Calculated properties

Task: estimate the r²SCAN result for solute Ag atoms in trimolybdenum silicide in Pm-3n (Δμ_i ≤ 0 and vacancy E_f ≥ 0 as the only bounds on the rich limits, no limits from other compounds) (remark: this method missed its lab check; this route is in doubt).
Answer: Mo-rich equilibrium activation enthalpy of diffusion via V_Mo, with its most stable site as the zero of energy 5.82 eV and Si-rich equilibrium activation enthalpy of diffusion via V_Mo, with its most stable site as the zero of energy 3.68 eV

Q: What does PBEsol on r2SCAN geometries give for solute Ag atoms in molybdenum phosphide in P-6m2 (Δμ_i ≤ 0 and vacancy E_f ≥ 0 as the only bounds on the rich limits, no limits from other compounds) (remark: the same calculation in r2SCAN missed its lab check; this route is in doubt)?
A: The Mo-rich equilibrium activation enthalpy of diffusion via V_Mo, with its most stable site as the zero of energy is 7.07 eV and the P-rich equilibrium activation enthalpy of diffusion via V_Mo, with its most stable site as the zero of energy is 4.73 eV.